r2SCAN meta-GGA gives CrTi3(PO4)6 [R3] a largest eigenvalue of κ_lat (r2SCAN, phonon BTE, T = 300 K) of 1.39 W/mK.
HSE06+D3 gives zinc dichloride [No. 164] a magnetization M of 0.00 μB/atom.
r²SCAN+rVV10 predicts that SnBaTl2Te4 [No. 62] has a volume of 37.9 Å3/atom.
r²SCAN, from the elastic constants gives Mg2Ti2KrF14 [P-1] a longitudinal elastic wave velocity of the polycrystalline aggregate of 3.61 km/s, a polycrystalline transverse sound velocity of 2.27 km/s and a Debye temperature θ_D calculated from elastic constants of 291 K.